| Formula | Case | Functional | Remark | Impurity segregation energy at the most favourable site with respect to a substitutional lattice site in bulk RuAl (negative = exothermic) [eV] |
|---|---|---|---|---|
| RuAl(110)/O-terminated α-quartz SiO2(0001) coincidence interface with Mo substituted on Ru sites | one solute atom per 1.26 nm², matched at 10:6 surface cells, rotated by 0°, SiO2 strained by 1.1% and -1% | r2SCAN meta-GGA | not checked against measurements; an idealized interface, with no sites tried inside the SiO2; the partner has distorted; may not be fully relaxed; the host has moments that may be an artifact; the interface was relaxed in a higher electronic state | -2.23 |